Simulation summary

r²SCAN predicts that CsRb3K2As2 (P3m1) has a lattice parameter along the a axis of 5.905 angstrom and a c of 11.06 angstrom.
GGA-PBEsol gives Fe substituting for Mn in ScMnGe (P4/nmm) (1 in 8) a lattice parameter along the a axis of 3.776 angstrom, a c of 6.720 angstrom, an average distance from the dopant site to its 12 nearest neighbors of 2.680 angstrom and a relative change in volume per atom of -0.495 %.
r2SCAN+D3(BJ) predicts that Cl incorporated on the S sublattice (Cl$_\text{S}$) (site 4 of 7) in TaHf$_3$S$_7$Se (P3m1) (1-in-28 replacement) has a lattice parameter along the a axis of 3.597 angstrom, a c of 23.70 angstrom, an average distance from the dopant site to its 3 nearest neighbors of 2.749 angstrom and a relative change in volume per atom of 0.990 %.
Experimentally, NiScSi3 (Amm2) has a density of 4.09 g/cm³ (measured density). r²SCAN predicts that NiScSi$_3$ (Cmmm) has a lattice parameter along the a axis of 3.832 angstrom, a b-axis lattice constant of 20.61 angstrom, a c of 3.821 angstrom, a calculated density of 4.136 g/cc, a mean nearest-neighbor separation of 2.340 angstrom and a smallest interatomic separation of 2.180 angstrom.
r²SCAN predicts that Sn incorporated on the Ge sublattice (Sn$_\text{Ge}$) (site 2 of 5) in Ge$_5$Si (P2$_1$) (1-in-20 replacement) has a lattice parameter along the a axis of 3.990 angstrom, a b-axis lattice constant of 6.598 angstrom, a c of 10.56 angstrom, an average distance from the dopant site to its 4 nearest neighbors of 2.563 angstrom and a relative change in volume per atom of 2.098 %.
r²SCAN gives Pb incorporated on the Si sublattice (Pb$_\text{Si}$) (site 2 of 2) in SnSiGe$_2$ (P$\bar{4}$m2) (1-in-6 replacement) a lattice parameter along the a axis of 4.165 angstrom, a c of 17.71 angstrom, an average distance from the dopant site to its 4 nearest neighbors of 2.686 angstrom and a relative change in volume per atom of 3.172 %.
r2SCAN+rVV10 gives Si incorporated on the Te sublattice (Si$_\text{Te}$) (3-fold site) in alpha-Sb$_2$Te$_3$ (4.76% Si doping) a lattice parameter along the a axis of 4.259 angstrom, a c of 30.66 angstrom, an average distance from the dopant site to its 3 nearest neighbors of 2.712 angstrom and a relative change in volume per atom of -2.551 %.
r²SCAN gives Ga$_4$P$_3$Sb (Amm2) a lattice parameter along the a axis of 3.973 angstrom, a b-axis lattice constant of 7.966 angstrom and a c of 11.26 angstrom.
Experiment gives NiSi2 (Fm-3m) a = 5.4 Å (C1). r²SCAN gives NiSi2 (Fm-3m) a lattice parameter along the a axis of 5.389 angstrom.
r²SCAN predicts that In incorporated on the Si sublattice (In$_\text{Si}$) in MnCu$_2$SiS$_4$ (I$\bar{4}$2m) (1-in-5 replacement) has a lattice parameter along the a axis of 5.365 angstrom, a c of 10.41 angstrom, an average distance from the dopant site to its 4 nearest neighbors of 2.453 angstrom and a relative change in volume per atom of 2.006 %.
r²SCAN gives Ru incorporated on the Co sublattice (Ru$_\text{Co}$) in Ni$_3$CoNb$_2$ (P6$_3$/mmc) (1-in-6 replacement) a lattice parameter along the a axis of 4.759 angstrom, a c of 7.882 angstrom, an average distance from the dopant site to its 6 nearest neighbors of 2.468 angstrom and a relative change in volume per atom of 0.874 %.
r²SCAN gives Au substituting for Cu (site 4 of 5) in Pt3AgCu8 (Pmmm) (1 in 32) a lattice parameter along the a axis of 3.668 angstrom, a b-axis lattice constant of 3.761 angstrom, a c of 11.40 angstrom, an average distance from the dopant site to its 12 nearest neighbors of 2.679 angstrom and a relative change in volume per atom of 1.096 %.
r²SCAN predicts that Zn substituting for Cd (site 1 of 2) in Cd4SnSe5 (C2/m) (1 in 12) has a lattice parameter along the a axis of 7.020 angstrom, a b-axis lattice constant of 4.050 angstrom, a c of 16.68 angstrom, an average distance from the dopant site to its 6 nearest neighbors of 2.727 angstrom and a relative change in volume per atom of -1.218 %.
r²SCAN gives Mo$_2$W$_3$Ge$_2$Si$_8$ (C2/m) a lattice parameter along the a axis of 7.882 angstrom, a b-axis lattice constant of 4.572 angstrom, a c of 12.08 angstrom, a calculated density of 8.982 g/cc, a mean nearest-neighbor separation of 2.591 angstrom and a cell angle beta (conventional cell) of 109.0 degrees.
r²SCAN predicts that Zr incorporated on the Nb sublattice (Zr$_\text{Nb}$) (site 4 of 4) in RhNb$_{15}$ (Pm$\bar{3}$m) (1-in-30 replacement) has a lattice parameter along the a axis of 6.577 angstrom, an average distance from the dopant site to its 8 nearest neighbors of 2.892 angstrom and a relative change in volume per atom of 0.746 %.
r²SCAN predicts that Hf substituting for W (site 2 of 3) in Ta2NbW3C6 (Cm) (1 in 6) has a lattice parameter along the a axis of 6.011 angstrom, a b-axis lattice constant of 5.725 angstrom, a c of 7.943 angstrom, an average distance from the dopant site to its 6 nearest neighbors of 2.315 angstrom and a relative change in volume per atom of 1.792 %.